compound & symmetry & system & theory & remark & result \\
\hline
single Al adatom at an A-type step on Al(111) with 50% Cu in the edge row, at every other site & - & - & RPBE & the same calculation in r2SCAN+rVV10 missed its lab check on metal adatoms; the added element's arrangement is assumed & ΔE$_{ads}$ at the bottom of the step, from the free atom (negative for exothermic adsorption) -3.019 eV \\
Ge-Ge bond cleavage in Ge(OH)$_{2}$F-GeH$_{3}$ (a cluster model of germanium) by OH⁻ in aqueous solution & - & 3 extra explicit H2O, [etchant] = 1 M, associative pathway & ωB97M-V/C-PCM//B3LYP-D4 & this method missed its lab check; ωB97M-V's barriers for Ge and SiGe are far above those from measured etch rates & ΔG‡ at 25 °C (maximum rise in G from the reactants or any prior minimum) 87.4 kJ mol⁻¹; log10 of the Eyring rate constant per bond (s⁻¹) at 25 °C and 1 M etchant -2.5 \\
cubic silicon (Si) & Fd$\bar{3}$m & perfect 60° dislocation with an interstitial S at its core,, Burgers vector 1/2⟨110⟩, line along ⟨110⟩, glide plane (111), core structure: glide set, with a 5/7 ring and its core atoms paired along the line, one defect per 15.4 Å of line & HSE06 on r2SCAN geometries & not checked against measurements & most stable charge state at the dislocation core with the Fermi level at mid-gap 0.00 e; most stable charge state in the bulk with the Fermi level at mid-gap 0.00 e \\
amorphous In-Ga-O with In:Ga = 1:2 & - & O atom (bonded to 2 In and 1 Ga; 3.18 Å from the defect) at interstitial H (charge +1; as a hydroxyl; nearest metals Ga at 2.4 Å, Ga at 2.5 Å, In at 2.6 Å, Ga at 2.9 Å and In at 3.3 Å) & HSE06 on r2SCAN geometries & such values missed their lab check; a learned potential made the glass; includes a lasting rearrangement of the glass & ¹⁷O C_Q 5.92 MHz \\
additional B atom in a-W$_{2}$N & - & one supercell, top saddle on the easiest periodic (endless) path, surrounded by W at 1.99, 2.09, 2.16, 2.21 Å, no zero-point energy & r2SCAN & not checked against measurements; the glass itself settled at a site, which makes this unsure; a most stable site has a host atom moved to another place, and a lower one may have been missed; for H in metallic glasses such barriers are mostly above the measured ones; a learned potential made the glass & E$_{a}$ for diffusion 3.43 eV \\
cubic tantalum metal (Ta) & Im$\bar{3}$m & point defect Br$_{\mathrm{i}}$, Br at its preferred site, with 6 Ta in its coordination shell & r2SCAN & - & minimum Br-Ta distance 2.34 Å; distance between the Br atom and the closest Ta site of the perfect lattice 1.65 Å \\
initially bare GaN(10-10), after adsorbing 2.0 H per nm² & - & 0.99 nm² cell & r2SCAN+rVV10 & from a provisional projection & mean ICOHP of the intact Ga–N back bonds before modification, for surface Ga bonded to 1 H of the added atoms -6.69 eV; ⟨ICOHP⟩ of intact Ga–N backbonds, after modification, surface Ga with 1 added H -5.07 eV \\
an O vacancy near the interface of amorphous La2O3 on amorphous SiO2 & - & 5.9 Å into the amorphous SiO2 from interface 1, total charge 0, reaction: Si-Si + H2O → Si-OH + H-Si & r2SCAN + transition-state theory with a kT/h prefactor & one path at one site in one model; not checked against measurements & lg(k$_{f}$/s⁻¹), ZPE-corrected, at 125 °C 0.7; lg(k$_{f}$/s⁻¹), ZPE-corrected, at 400 °C 5.9; zero-point-corrected log10 of the reverse reaction rate in s⁻¹ at 125 °C -15.9; zero-point-corrected log10 of the reverse reaction rate in s⁻¹ at 400 °C -3.9 \\
F_i in a-InGaZnO$_{4}$ & - & site where it relaxes to a fluoride ion in charge state -1, d(F–In) = 2.10, 2.32 Å, d(F–Zn) = 2.24 Å, E$_{F}$ = E$_{CBM}$, μ_F = ½E(F$_{2}$) & HSE06 & a learned potential made the glass; not checked against measurements; one site in one model; includes a lasting rearrangement of the glass & formation energy in charge state -1 -3.40 eV \\
bixbyite lanthanum(III) oxide & - & point defect B$_{\mathrm{O}}$, at the chemical-potential limit giving the lowest formation energy, Δμ(B) = -0.77 eV, Δμ(O) = -6.12 eV (elemental references) & r2SCAN with HSE06 band edges & not checked against measurements & E$_{form}$ at the VBM (q = +4) -11.50 eV; E$_{form}$ at the VBM (q = +3) -8.29 eV; E$_{form}$ at the VBM (q = +2) -4.96 eV; E$_{form}$ at the VBM (q = +1) -0.89 eV; E$_{form}$ at the VBM (q = 0) 2.93 eV; E$_{form}$ at the VBM (q = -1) 7.09 eV \\
bare Cr2O3(01-12) & - & reaction Cr* + 3 HCOOH(g) → Cr vacancy holding 3 H + Cr(HCOO)3(g) at a top Cr atom (originally bonded to 5 O), 1.32 nm² cell & HSE06-D3(BJ)//r2SCAN+rVV10 & r2SCAN+rVV10 missed its lab check on which materials etch; the last uptake includes an O atom's return to its site & energy of the overall reaction per atom removed -0.88 eV \\
anion-substituted WZ Al$_{0.75}$Sc$_{0.25}$N ([P] = 4.17% of anions) & - & stress-free, single Al$_{36}$Sc$_{12}$P$_{2}$N$_{46}$ special quasirandom structure, lowest-barrier path found without constraints for polarization reversal in 48 formula units & r2SCAN+rVV10 & not checked against measurements & polarization reversal barrier 77.9 meV per formula unit \\
anatase TiO$_{2}$ (I41/amd) with Ta/(Ta+Ti) = 1.56% (4.6×10²⁰ cm⁻³) & - & neutral dopants in a periodic supercell, undoped r2SCAN lattice parameters, without SOC & TASK on r2SCAN geometries & not checked against measurements & host-core-aligned shift of the valence band maximum (VBM) with doping -0.027 eV; remaining spectral weight at the top of the valence band 100 %; Ta-projected weight of the valence-band edge 0.0 %; doping-induced conduction band edge shift (aligned at the host cores) 0.016 eV; CBM spectral weight 100 %; Ta contribution to the conduction band minimum 0.6 % \\
MgAl2O4 spinel & Fd-3m & Ce on Mg's site, with the pure elements as reservoirs & r2SCAN with HSE06 band edges & not checked against measurements & formation energy (E$_{F}$ = E$_{g}$/2) 0.78 eV; thermodynamically stable charge state at E$_{F}$ = E$_{VBM}$ + E$_{g}$/2 1 e \\
amorphous HfO$_{2}$ bearing 6.7 OH groups per square nanometer & - & C atom (bonded to 3 H and Al) of intact adsorbed AlMeCl2, at a coverage of 0.84/nm² & r2SCAN ΔSCF on r2SCAN+rVV10 geometries & its lab check passed, but had no case like this; one small patch, and a learned potential made the glass; partly dissociated, with a bond stretched by over 18% & C 1s core-level binding energy (CLBE, from the surface's pre-adsorption vacuum level, aligned to one measured peak) 287.51 eV \\
O-site F dopant in amorphous InGaZnO (In/Ga/Zn = 4/2/3) & - & 4-fold O site, pre-defect distances 1.89/1.92 Å to Ga and 2.29/2.30 Å to In & HSE06 (relaxed in HSE06) & a learned potential made the glass; not checked against measurements; one site in one model & Fermi level, counted upwards from the conduction band minimum, at which the ion takes two electrons and parts into a neutral O vacancy and a distant ion (charge +1) 0.89 eV \\
amorphous In-Ga-O with In:Ga = 1:1 & - & H atom (of a hydroxyl; nearest O at 0.977 and 1.90 Å; its O has Ga at 1.92 Å (which has 4 O), Ga at 1.98 Å (4 O)) at interstitial H (charge +1; as a hydroxyl; nearest metals Ga at 2.4 Å, Ga at 2.5 Å, Ga at 2.5 Å, Ga at 2.6 Å and In at 3.2 Å) & r2SCAN & such values missed their lab check, which had only other elements; a learned potential made the glass & C_Q(²H) 0.256 MHz; quadrupole asymmetry parameter η 0.07 \\
beta-gallia & - & nearest-neighbor V$_{\mathrm{O}}$–Zr$_{\mathrm{Ga}}$ pair, CN(Ga site) = 6 O at 2.00 Å on average, CN(O site) = 3 Ga at 1.87 Å on average, total moment 0 μ_B in the +1 charge state and 1 μ_B in the 0 charge state & r2SCAN & the pair isn't bound at some charges; one charge would lose its carrier to a band; this method missed its lab check & (+/0) CTL above the VBM 3.12 eV; (+/0) CTL below the CBM -0.10 eV \\
interstitial Si near the interface of Si4O5N2 on Si(001) & - & 0.3 Å from interface 1 on the a-Si$_{4}$O$_{5}$N$_{2}$ side, q = +2: 1 N + 3 Si neighbours, q = -2: 1 O + 2 Si neighbours & HSE06 & one site in one model; one charge is only metastable; includes a wider rearrangement of the stack; the defect moves or rebonds away from this site; not converged with the cell's size; this method missed its lab check & thermodynamic transition level ε(+1/0) relative to the valence band maximum of amorphous Si$_{4}$O$_{5}$N$_{2}$ 1.33 eV; (+1/0) charge transition level below the CBM of amorphous Si$_{4}$O$_{5}$N$_{2}$ 4.67 eV \\
ZrCpCl2 adsorbed on Al-terminated D023-ZrAl3(110) & - & - & rev-vdW-DF2 & - & d$_{min}$(Zr–Al), adsorbate Zr to surface Al 2.90 Å; d$_{min}$(Cl–Al), adsorbate Cl to surface Al 2.33 Å; longest zirconium-carbon bond length in the adsorbate 2.52 Å; maximum C-C bond length within the adsorbate 1.43 Å; longest zirconium-chlorine bond length in the adsorbate 2.66 Å \\
C diffusion along the coincidence interface of Mo(001) with TiN(001) & - & matched at 8:9 surface cells, rotated by 45°, TiN strained by -0.7% and -0.7% & RPBE & the same calculation in r2SCAN missed its lab check; an idealized interface & substitutional carbon energy relative to the most stable carbon state there 1.30 eV; interstitial C energy relative to the most stable C site there 0.00 eV \\
a free-standing (100) film of 6 cation layers cut from rutile (P42/mnm) GeO2 & - & 2×2 cell, with 3 H2O taken up on each face per 51 Å² cell & r2SCAN+rVV10 & not checked against measurements & CN_eff (cation layer 1 from the surface, two-face average) 5.5; CN_eff (cation layer 2 from the surface, two-face average) 6.0; CN_eff (cation layer 3 from the surface, two-face average) 6.0 \\
the aqueous cleavage of the Y-O bond of Y(OH)2(H2O)-OSi(OH)3 (a cluster model of a silicate of Y) by H3PO4 & - & 3 further explicit waters, etchant at 1 mol/L, a path on which the metal first binds the new group & ωB97M-V/SMD//B3LYP-D4 & this method missed its lab check; includes the metal's uptake of water; the metal may hold too few waters; forms with a further bridge, which can be much lower, were left out & ΔG of the product complex vs. separated reactants (25 °C) -125.5 kJ mol⁻¹ \\
the reaction Ti(N(CH3)2)2(NH3)(Cp)* → Ti(N(CH3)2)(NH3)(Cp)* + N(CH3)2* on N/Ti-terminated TiN(100) & - & - & rev-vdW-DF2 & the barrier may be too low, as DFT didn't follow the whole path & d(Ti–N) at the transition state for the bond being cleaved 3.25 Å; magnitude of the imaginary frequency at the transition state in the rigid-slab approximation 62 cm-1; net charge on the adsorbate at the saddle point (Bader partitioning) -0.27 e; E$_{ZPE}$(TS) − E$_{ZPE}$(IS) 0.02 eV \\